Computed values

antiperovskite Sc₃InN [Pm-3m], at the r2SCAN equilibrium geometry; r²SCAN+SOC; ballistic conductance per unit area across the (001) plane: 0.388 ×10¹⁵ S/m²; ballistic conductance per unit area across the (110) plane: 0.371 ×10¹⁵ S/m²; ballistic conductance per unit area across the (111) plane: 0.372 ×10¹⁵ S/m²
TaNiGe [Pnma], r²SCAN geometry, b < a < c setting; r²SCAN; ballistic conductance per unit area across the (001) plane: 0.333 ×10¹⁵ S/m²; ballistic conductance per unit area across the (100) plane: 0.481 ×10¹⁵ S/m²; ballistic conductance per unit area across the (010) plane: 0.357 ×10¹⁵ S/m²; ballistic conductance per unit area across the (110) plane: 0.365 ×10¹⁵ S/m²; ballistic conductance per unit area across the (101) plane: 0.431 ×10¹⁵ S/m²; ballistic conductance per unit area across the (011) plane: 0.352 ×10¹⁵ S/m²